Simulation summary

* tetragonal Lu2IrCo (P4/mmm), at 10 GPa: r2SCAN magnetic moment 0.14 μ_B/atom
* C14H14Cl2N2OZn (P-1): evGW0@r²SCAN computed Eg 4.29 eV